DFT results

Task: estimate the r2SCAN ΔSCF result for an O atom (neighbours Zn at 1.94 Å (which has 5 O), Zn at 2.01 Å (4 O), In at 2.13 Å (5 O), Zn at 2.14 Å (4 O); 2.44 Å from the defect) at interstitial H (charge -1; as H on metal; nearest metals Zn at 1.6 Å, Zn at 1.7 Å, Ga at 2.7 Å, In at 2.9 Å and In at 3.3 Å) in amorphous phase of InGaZnO<sub>4</sub> (3 K/ps quench) (remark: not checked against measurements; a learned potential made the glass; usually not the lowest form at this charge; without the cell's charged background, about 0.2 eV higher per unit of positive charge).
Answer: O 1s chemical shift in binding energy, referenced to the average of all O sites in the defect-free film -0.78 eV

Task: estimate the PBEsol ΔSCF on r2SCAN geometries result for a nearest-neighbor S<sub>Ge</sub>–O<sub>i</sub> pair in diamond-cubic germanium (Fd-3m) (at the measured lattice, charge 0, atom: O with 2 Ge at 1.77 to 1.81 Å, part of the defect) (remark: such values missed their lab check; one k-point can split like atoms by about 0.3 eV).
Answer: O 1s BE shift referenced to the O_i defect with charge 0 0.26 eV